Ag2FeGeS4 (I-4) by r²SCAN shifted to the HSE06 gap -> real part of the refractive index at 589 nm with the electric field perpendicular to c 2.81, refractive index at 589 nm for light polarized along c 2.86
SrAg2GeS4 (Pmn21) by r²SCAN+rVV10 shifted to the HSE06 gap -> index of refraction for a-polarized light (589 nm) 2.59, refractive index along the b axis at 589 nm 2.47, refractive index at 589 nm for light polarized along c 2.52
C10H16F6N10O2Si (P-1, no. 2) by r²SCAN+rVV10 shifted to the HSE06 gap -> refractive index at 589 nm in a direction 32° from the b axis 1.45, refractive index at 589 nm in a direction 41° from the a axis 1.81, RI at 589 nm (54° from the c axis) 1.94
Hg(ClO4)2·6H2O (P-3m1) by r²SCAN+rVV10 shifted to the HSE06 gap -> real part of the refractive index at 589 nm with the electric field perpendicular to c 1.59, refractive index at 589 nm for light polarized along c 1.57; vs lab value: Hg(ClO4)2(H2O)6 (phase not stated): refractive index = 1.511 (at 589 nm, in the basal plane), refractive index = 1.509 (at 589 nm, along c)
Rb3Nd2YO6 (C2/m) by r²SCAN shifted to the HSE06 gap -> n(589 nm, E ⊥ ab) 1.82, index of refraction for a-polarized light (589 nm) 1.90, refractive index along the b axis at 589 nm 1.90
barium lanthanum aluminum oxide Ba6La2Al4O15 (P2/c, no. 13) by r²SCAN shifted to the HSE06 gap -> refractive index along the b axis at 589 nm 1.86, refractive index at 589 nm in a direction 30° from the a axis 1.86, RI at 589 nm (29° from the c axis) 1.88
barium calcium bromide BaCa3Br8 (R-3m, no. 166) by r²SCAN+rVV10 shifted to the HSE06 gap -> real part of the refractive index at 589 nm with the electric field perpendicular to c 1.81, refractive index at 589 nm for light polarized along c 1.77
lithium protactinium oxide Li7PaO6 (P1, no. 1) by r²SCAN shifted to the HSE06 gap -> refractive index at 589 nm in a direction 54° from the a axis 1.76, refractive index at 589 nm in a direction 26° from the b axis 1.78, refractive index at 589 nm in a direction 48° from the a axis 1.79
potassium erbium magnesium chloride KErMgCl6 (P-31c, no. 163) by r²SCAN+rVV10 shifted to the HSE06 gap -> real part of the refractive index at 589 nm with the electric field perpendicular to c 1.68, refractive index at 589 nm for light polarized along c 1.66
C21H14ClNO (P-1, no. 2) by r²SCAN+rVV10 shifted to the HSE06 gap -> refractive index at 589 nm in a direction 16° from the b axis 1.69, refractive index at 589 nm in a direction 26° from the a axis 1.97, RI at 589 nm (15° from the c axis) 2.27
ytterbium nickel fluoride YbNi2F8 (C2, no. 5) by r²SCAN+U shifted to the HSE06 gap -> RI at 589 nm (52° from the c axis) 1.69, refractive index at 589 nm in a direction 35° from the a axis 2.05, refractive index at 589 nm in a direction 40° from the b axis 2.27
YVO4 (Cmcm) by r²SCAN shifted to the HSE06 gap -> index of refraction for a-polarized light (589 nm) 1.95, refractive index along the b axis at 589 nm 1.97, refractive index at 589 nm for light polarized along c 2.03; vs lab value: YVO4 (I41/amd): refractive index = 1.9447 (single crystal, at 1550 nm, in the basal plane), refractive index = 2.2294 (single crystal, at 587.56 nm, along c)